First-principles data

Within DFT (r2SCAN), a (100)-oriented monoclinic PdGeBi surface [C2/m, monoclinic] (d_slab = 13.1 Å) is found to have an average nearest-neighbor distance ⟨dNN⟩ of 2.614 Å, a slab thickness between the outermost nuclei of 10.69 Å and a minimum nearest-neighbour distance of 2.503 Å.
Within DFT-LDA, a neutral Se-site vacancy (site 1 of 6) in monoclinic WMo3S2Se6 [Pm, monoclinic] (24-atom supercell, referenced to the pure elements) (remark: doubtful: it includes the strain energy of another functional's geometry) is found to have a defect formation energy of 3.24 eV.